According to harmonic transition-state theory on optB88-vdW//rev-vdW-DF2, the ligand-loss step in which adsorbed Cu(CH₃C(CH₂)CH₃) sheds its CH₃C(CH₂)CH₃ ligand, which stays adsorbed, leaving Cu*, on η2-CuAl(001) terminated by both Al and Cu (axes b < c < a) (remark: the same calculation in rev-vdW-DF2 missed its lab check on barriers) has a log10 of the forward rate constant in s⁻¹ (200 °C) of 3.4, a log10 of the forward rate constant in s⁻¹ (300 °C) of 5.1, a log10 of the forward rate constant in s⁻¹ (400 °C) of 6.3 and a log10 of the backward rate constant in s⁻¹ (300 °C, per site at unit coverages) of 4.2.
At the DFT-r2SCAN level, O_i point defect near the interface of a-HfO₂ on a-Al₂O₃ (z = 4.9 Å into a-Al₂O₃ (z = 0 at interface 1), bonding neighbors: q = 0, 2 Al + 1 O, and q = -2, 3 Al) (remark: one site in one model; the defect moves or rebonds away from this site; not converged with the cell's size; its depth differs with its charge; the same calculation in HSE06 missed its lab check) shows an effective correlation energy U (charge -1) of -0.25 eV.
According to HSE06 on r2SCAN geometries, an O atom (bonded to 4 In at 2.07 to 2.33 Å) in amorphous mixed oxide of indium, gallium and zinc in the atomic proportions 10:1:1 (melt-quench model no. 6, without defects) (remark: such values missed their lab check; a learned potential made the glass) has a quadrupole coupling C_Q of ¹⁷O of 1.76 MHz.
At the ωB97X-D3(BJ) level, the gas-phase abstraction Pt(CH3)2(cod) + O → Pt(cyclo[CH2CH2CHCHCH2CHCHCH])(CH3)2 + OH (cod: 1,5-cyclooctadiene) shows a Hirshfeld charge on the Pt in the first product of 0.35 e, a O-H distance (new bond in the second product) of 0.98 Å, a O-H Mayer bond order (new bond in the second product) of 0.99 and a Hirshfeld charge on the O in the second product of -0.17 e.
According to r2SCAN+rVV10 on r2SCAN geometries, decohesion between adjacent (111) planes in beryllium selenide (BeSe) in #216 (stepped cleavage, 7.31 × 7.31 Å surface cell, γ = 60°) (remark: not checked against measurements; may depend on the slab's thickness) has a relaxed work of separation (both faces together, for the lowest structure found in r2SCAN) of 1.875 J/m².
According to r2SCAN with HSE06 band edges, hafnium replacing gallium in ordered Ga₀.₂₅Al₀.₇₅P in #215 (atomically ordered alloy) (remark: a further charge may be stable; this method missed its lab check) has a highest stable charge of 1 e and a lowest stable charge of 0.00 e.
At the r2SCAN + one-dimensional multiphonon theory with HSE06 coupling level, a defect pair of a zinc vacancy and aluminum replacing zinc in indium gallium zinc oxide (InGaZnO₄) in #10 (cation-ordered structure, total magnetic moment 1 μB for q = 0 and 0 μB for q = -1) (remark: one charge is never the lowest (negative U); such values missed their lab check badly, and real capture can be far faster) shows a direct multiphonon capture cross-section at 300 K (electron capture at charge 0) of 4.5e-22 cm².
According to r2SCAN on HSE06 geometries, a defect pair of a carbon self-interstitial and titanium replacing silicon in 4H-carborundum (4H polytype, charge -1, spin 1/2, on the quasi-cubic site of Si, about Cs symmetry, nucleus: C with 4 Si at 1.83 to 1.90 Å, 2.61 Å from the atom with the most spin, mean of 2 alike) has a net spin on the atom (in its Voronoi cell) of 0.024 electrons.
At the rev-vdW-DF2 level, the band of the Hf-Cl stretch of Cl bonded to Hf (mixed with the motion of the slab's own bonds; the lower in wavenumber of 2 such; 2 modes per cell) at the reacting site after the step HfCl4 → HfCl3* + Cl* on p(2×2) buckled-dimer reconstruction of clean Si(100) (supercell cross-section 1.2 nm²) (remark: the product may have lower forms) shows a mean length of the stretching bonds of 2.370 Å.
At the PBEsol on r2SCAN geometries level, gold replacing molybdenum in molybdenum monophosphide (MoP) in #187 (remark: not checked against measurements) shows a solution energy (against bulk Au and bulk Mo) of 3.59 eV.
According to DFT-r2SCAN, rhodium aluminide (RhAl) in #221 (tensile loading in the [111] direction, uniaxial stress state) has a lowest phonon frequency (over a small supercell's wavevectors without the translations, negative if imaginary, at 10% tensile strain) of 3.13 THz and a lowest phonon frequency (over a small supercell's wavevectors without the translations, negative if imaginary, at 15% tensile strain) of 1.49 THz.
According to PBEsol on r2SCAN+rVV10 geometries, a ferroelectric o-phase (Pca21) HfO₂ (111) layer between two grounded Ru (0001) contacts (6 cation planes thick, hcp Ru strained to fit the film, abrupt single-domain model, polarization counted from cubic fluorite, with 1 O added for each outermost cation at its top interface, polarized away from the top interface) (remark: not checked against measurements) has a shift of the top interface's electron barrier from the stoichiometric interface's of 0.75 eV.
At the DFT-r2SCAN level, a defect pair of germanium replacing yttrium and germanium replacing yttrium in C-type yttrium(III) oxide (global-minimum configuration found for each charge state) (remark: not checked against measurements) shows a relaxation volume (charge +2, Fermi level at the valence band top) of -20.4 Å³, a relaxation volume (charge +2, Fermi level at the conduction band bottom) of -11.7 Å³, a slope of the formation energy with tensile biaxial strain in the (001) plane (charge +2, Fermi level at the valence band top, minimum over orientations) of 105 meV/%, a slope of the formation energy with tensile biaxial strain in the (001) plane (charge +2, Fermi level at the valence band top, maximum over orientations) of 259 meV/%, a slope of the formation energy with tensile strain under uniaxial stress along [110] (charge +2, Fermi level at the valence band top, minimum over orientations) of -12 meV/% and a slope of the formation energy with tensile strain under uniaxial stress along [110] (charge +2, Fermi level at the valence band top, maximum over orientations) of 116 meV/%.
According to r2SCAN+rVV10, rock salt ZnO with Se on 2.08% of the anion sites (fully relaxed Zn₄₈O₄₇Se supercell) (remark: the same calculation in HSE06 missed its lab check) has a calculated band gap (counting any defect levels) of 1.33 eV.
According to HSE06 on r2SCAN geometries, an O atom (bonded to 2 Ga and 1 Zn; 3.08 Å from the defect) at an O vacancy holding one H (charge +1; as H on metal; the missing O was bonded to 2 Ga and 2 Zn; nearest metals Zn at 1.9 Å, Ga at 1.9 Å, Zn at 2.4 Å, Ga at 2.4 Å and Zn at 3.4 Å) in amorphous gallium zinc oxide with an atomic Ga:Zn ratio of 2:1 (remark: such values missed their lab check; a learned potential made the glass) has a quadrupole coupling C_Q of ¹⁷O of 5.32 MHz.
According to DLPNO-CCSD(T)/CBS//B3LYP-D4 plus ωB97M-V/SMD solvation, the cleavage of the Si-N bond in SiF₃-N(SiH₃)₂ (a Si3N4 model cluster) by aqueous F⁻ (2 extra explicit H2O, [etchant] = 1 M, associative pathway) (remark: this method missed its lab check) has a Gibbs energy of the first intermediate relative to the separated reactants (adduct, 25 °C) of -45.6 kJ/mol, a Gibbs energy of the second transition state relative to the separated reactants (Si-O forms, 25 °C) of -17.2 kJ/mol, a Gibbs energy of the second intermediate relative to the separated reactants (adduct, 25 °C) of -19.1 kJ/mol, a Gibbs energy of the third transition state relative to the separated reactants (2 H transfers, 25 °C) of 26.6 kJ/mol, a Gibbs energy of the third intermediate relative to the separated reactants (adduct, 25 °C) of -39.4 kJ/mol and a Gibbs energy of the fourth transition state relative to the separated reactants (Si-N breaks, 25 °C) of -38.2 kJ/mol.
At the rev-vdW-DF2//r2SCAN+rVV10 level, the ligand transfer F* + AlCl(CH3)2 → CH3* + AlFCl(CH3), which hands CH3 to a top Zn atom (originally bonded to 5 F; already with 1 CH3 in place of as many F) on ZnF2(110) (1.65 nm² cell) (remark: r2SCAN+rVV10 missed its lab check on barriers; a higher saddle may lie on the way; a lower path may exist; the barrier may be largely the molecule's release from another site) shows an activation barrier (from the adsorbed state) of 1.42 eV, a transition-state energy (relative to the separated reactants) of -0.48 eV and a reverse barrier (from the adsorbed products) of 0.70 eV.
According to DFT-r2SCAN, a Si dangling bond (backed by three O) near the interface of SiO2 on Si(001) (model 2) (2.6 Å into the amorphous SiO2 from interface 1, total charge +1, reaction: Si-H → bare Si + H on a nearby anion) (remark: one path at one site in one model; the same calculation in HSE06 missed its lab check) has an energy of the transition state relative to the neutral passivated site alone and a hole at the valence edge of Si of 3.70 eV.
At the HSE06 ΔSCF level, an In atom (bonded to 7 O at 2.14 to 2.50 Å; 3.0 Å from the defect's centre; 1.7 Å into the amorphous InGa3Zn2O8 from the interface) at a Ga vacancy with added 3 H (charge 0; 2.5 Å into the amorphous InGa3Zn2O8 from the interface) in a stack of a-HfO₂/a-InGa₃Zn₂O₈ stack (remark: atoms' shifts narrowly missed their lab check; one small model of the interface) shows a core-level In 3d binding-energy shift (relative to the mean line inside the amorphous InGa3Zn2O8 without the defect) of 0.12 eV.
According to a mean-field microkinetic model on RPBE//rev-vdW-DF2 (worse than guessing on published processes), thermal ALD of ZrAl3 on Al-terminated D023-ZrAl3(110) from ZrBr4, then AlCl3, then H2 (doses: 10 Pa for 2 s then 100 Pa for 10 s then 100 Pa for 10 s, with 5 s purges) (remark: this model missed its lab check; etching; that may be false, as this functional puts deposition too far uphill; the amount may depend on the film's assumed reach) has a net Al growth per cycle (300 °C) of -11 atoms/nm², a net Zr growth per cycle (300 °C) of -3.8 atoms/nm², a net Al growth per cycle (400 °C) of -11 atoms/nm² and a net Zr growth per cycle (400 °C) of -3.8 atoms/nm².
At the DFT-r2SCAN level, interstitial C next to interstitial C in C in Fd-3m (charge -1, C1 symmetry) shows a bond length C-C (the shortest at the defect) of 1.280 Å, a bond length C-C (the 2nd shortest at the defect) of 1.352 Å and a net spin moment of 1 μB.
According to DFT-r2SCAN, an O atom (bonded to 3 Zn; 3.88 Å from the defect) at interstitial H (charge -1; as a hydroxyl; nearest metals Ga at 2.5 Å, Zn at 2.6 Å, Zn at 2.7 Å, Zn at 2.8 Å and Ga at 2.8 Å) in amorphous gallium zinc oxide with an atomic Ga:Zn ratio of 1:2 (remark: such values missed their lab check; a learned potential made the glass; metals trap two of the electrons, and in HSE06 such forms are almost never as stable as charge +1) has a quadrupole coupling C_Q of ¹⁷O of 3.87 MHz and a field-gradient asymmetry η of 0.79.
According to DLPNO-CCSD(T)/CBS//B3LYP-D4 plus ωB97M-V/SMD solvation, the aqueous cleavage of the Si-N bond of SiCl(OH)2-NHSiH3 (a cluster model of nitride with leftover Cl) by HF2⁻ (3 extra explicit H2O, [etchant] = 1 M, associative pathway) (remark: this method missed its lab check) has a Gibbs energy of the reactant complex relative to the separated reactants (25 °C) of 8.0 kJ/mol, a Gibbs energy of the intermediate relative to the separated reactants (adduct, 25 °C) of -5.7 kJ/mol, a Gibbs energy of the second transition state relative to the separated reactants (Si-N breaks, 25 °C) of 0.0 kJ/mol and a Gibbs energy of the product complex relative to the separated reactants (25 °C) of -57.3 kJ/mol.
According to DD-PBE0 on HSE06 geometries, a defect pair of phosphorus replacing nitrogen and iron replacing gallium in gallium mononitride (GaN) (charge 0, spin 5/2, about C3v symmetry, nucleus: Fe with 3 N at 1.95 Å and 1 P at 2.25 Å, part of the defect and with the most spin) (remark: transition-metal guests' couplings missed their lab check; the orbital term is left out, and may be large) has an isotropic ⁵⁷Fe hyperfine coupling a of -12.5 MHz and an axial ⁵⁷Fe hyperfine coupling b (A∥ = a + 2b) of -0.47 MHz.
According to RPBE//rev-vdW-DF2, the reaction 1/2 [RhCl(CO)2]2(g) + HCHO(g) → Rh(s) + 3 CO(g) + 1/2 H2(g) + HCl(g) (remark: this method missed its lab check, putting depositions too far uphill) has a reaction free energy with each gas at 1 bar (200 °C) of -0.18 eV.
At the DFT-r2SCAN level, the antipolar Pbca phase of HfO₂ with Ba substituted on 6.25% of the cation sites and 3.12% of the O sites vacant for charge compensation (on a (001) polar-phase template at 0% epitaxial strain, in its own energetically favored orientation, one Hf₃₀Ba₂O₆₂ quasirandom configuration) (remark: not checked against measurements) shows a shortest edge of the pseudocubic cell of 5.030 Å, a middle edge of the pseudocubic cell of 5.119 Å and a longest edge of the pseudocubic cell of 5.295 Å.
According to r2SCAN+rVV10, a tantalum adatom on zirconium (0001) (remark: this method missed its lab check on barriers; the slab's magnetism may be an artefact) has a hopping diffusion barrier in the easiest direction of 0.118 eV and a barrier for exchange with a surface atom of 0.827 eV.
According to PBEsol ΔSCF on r2SCAN+rVV10 geometries, an O atom (in C5H7O2; bonded to C, and to 2 La of the surface) of reacted acetylacetone (enol) (split into C5H7O2 (on La) and H (on O)) on bare hexagonal La2O3(0001) (coverage 0.83 per nm²) (remark: its lab check passed, but had no case like this; other products may be lower; a little less sure, as it converged slowly) has a core-level O 1s binding energy (from the vacuum level of the adsorbate-free surface, calibrated to one measured line) of 536.19 eV.
At the DFT-r2SCAN level, Au migration along the fcc Cu Σ11 (113)[11̄0] symmetric tilt GB (remark: this method missed its lab check) shows a segregation energy from its most stable site in bulk Cu (negative if bound) of -0.26 eV.
At the DFT-HSE06 level, yttrium replacing aluminum in ordered In₀.₅Al₀.₅P in #115 shows a distance from the Y atom to its nearest neighbour, P (charge 0) of 2.67 Å and a displacement of the Y atom from the lattice site (charge 0) of 0.01 Å.
According to LAK on r2SCAN geometries, InGaZnO4 (R3m) with As on 11.1% of the Zn sites (1.4×10²¹ cm⁻³) (crystal with Ga and Zn in separate layers, periodic array of neutral dopants, at the undoped r2SCAN lattice, site symmetry 1, no spin-orbit coupling) (remark: not checked against measurements; another form is close in energy, and other methods may prefer it) has a dopant scattering potential for electrons (rms matrix element times cell volume, between states 0.73 Å⁻¹ apart and 1.51 eV from the band edge) of 91 eV Å³.
According to PBEsol at r2SCAN's lattice, a defect pair of sulfur replacing phosphorus and a phosphorus-on-indium antisite defect in indium monophosphide (InP) (charge +1, C3v symmetry, local vibrational mode: the 2nd highest of 6 found about its light atoms) (remark: further local modes may be missing) has a harmonic wavenumber (64-site cell, one k-point) of 357 cm-1.